| Compound | Theory | d(ad–Mo), shortest, most stable site [Å] | h_ad at the global-minimum site (zero at the clean surface's outermost atom) [Å] | Bader charge q in the most favorable site [e] | Hirshfeld spin moment (absolute value) of the adsorbed atom at its global-minimum adsorption site [μB] |
|---|---|---|---|---|---|
| single Ru atom adsorbed on Mo(110) | r2SCAN+rVV10 | 2.37 | 1.79 | -0.62 | 0.00 |